DFT results

V_O–S pair near the Al2O3/GaN(0001) heterointerface, 0.8 Å into the amorphous Al2O3 from interface 1, the Ga face, (0001), of GaN against Al2O3 by r²SCAN (remark: one site in one model; a lower structure may be missing; not checked against measurements) => E_bind(S) (isolated-atom reference, exothermic positive, EF at midgap of GaN) 4.15 eV